We ran r2SCAN on a Si dangling bond (backed by three Si, a centre of the Pb family) with added O near the interface of SiO2 on Si0.75Ge0.25(110) pseudomorphic to Si (at a depth of 0.8 Å in the Si0.75Ge0.25 from interface 2) (remark: one site in one model; a lower structure may be missing; the passivant also bonds to other atoms; the defect moves or rebonds away from this site; the same calculation in HSE06 missed its lab check) and found that its +1/0 trap level above the Si0.75Ge0.25 valence band edge is 0.06 eV.